Calculated properties

According to r²SCAN+rVV10, the etch step (*Ge)(*Si)(*SiH)Ge(OH) + H2O(g) → (*Si)(*SiH)Ge(OH)2 + *GeH (H2O breaking the Ge-Ge back bond) on (2×1) Si0.5Ge0.5(100) with one hydrogen atom chemisorbed on each atom of the surface dimers (initial d(Ge–O) = 1.81 Å, d(Ge–Si) = 2.40 and 2.47 Å, d(Ge–Ge) = 2.45 Å at the reacting Ge, cleaved bond 2.45 Å, cell area 1.22 nm²) (remark: not checked against measurements; one random arrangement of the alloy) has an adsorption energy before reaction (negative if bound) of -0.50 eV and a reaction energy (from the separated reactants to the product) of 0.51 eV.